CoPd7 (Fm-3m), neutral H interstitial, 32-atom cell | HSE06 | density of states within about 0.4 eV of the Fermi level: 0.478 states/eV per atom | spin polarisation near the Fermi level: -60.03 % | net spin moment of the cell: 19.55 μB | largest spin moment on one atom: 2.592 μB
HfTaSSe₃ (P3m1), neutral native Ta interstitial, 24-atom supercell, elemental reference states | HSE06+D3(BJ) (remark: doubtful: it includes the strain energy of another functional's geometry) | formation energy: -0.10 eV
Na₂CoF₂Cl₂ (C2/m), Se replacing Cl, substituted fraction x = 1/8 | HSE06 (remark: doubtful: the moment doesn't fit the electron count, so bands are partly filled on this k-mesh) | calculated widest gap near the Fermi level: 2.974 eV | calculated gap between filled and empty levels: 0.000 eV | net spin moment of the cell: 12 μB | largest spin moment on one atom: 2.705 μB
ordered TaW₄.₅Mo₀.₅, slab model of the (101̄0) surface, parent-cubic {211} orientation, with a thickness of about 8 Å | HSE12s | work function: 4.27 eV
LaLu₃Cr₄C₂Si₄ (Amm2) | PET-OMat-S (machine-learned potential) | shear modulus (Hill average): 71.61 GPa | Young's modulus (Hill average): 174.7 GPa | highest zone-centre vibration of the computed cell: 638.7 cm⁻¹ | energy of mixing from La2Cr2CSi2 and Lu2Cr2CSi2 in the I4/mmm structure: 26.89 meV/atom | Poisson's ratio (Hill average): 0.220 | longitudinal speed of sound in a polycrystal: 5.203 km/s
CaInN (P4/nmm) | HSE06 | calculated band gap: 0.00 eV
intermetallic VCr (Imma), (110) facet, film 3.5 angstroms in thickness | r2SCAN (remark: doubtful) | surface energy: 3.24 J/m2
CdGaAsS (R3m), (11-20) surface, 16.2 Å film | PBEsol+D3(BJ) (remark: doubtful: it includes the strain energy of another functional's geometry) | surface energy: 0.77 J/m2
intermetallic TaGa₂Al (I4/mmm), (100) facet, film 3.8 angstroms in thickness | PET-OMAD-S (machine-learned potential) | surface energy: 1.74 J/m2
gallium aluminum arsenide Ga₅Al₂As₇ (Imm2), Ge replacing Ga (site 3 of 3), substituted fraction x = 1/10 | HSE06 (remark: doubtful: it includes the strain energy of another functional's geometry) | substitution energy: 1.80 eV
intermetallic Mg₃RhAg₂ (P4/mmm), (101) facet, film 9.1 angstroms in thickness | MS1 | density of states within about 0.2 eV of the Fermi level: 0.361 states/eV per atom
Cd₂HgS₂Te (Imm2), (010) facet, film 12.9 angstroms in thickness | HSE06 | calculated smallest direct gap: 1.333 eV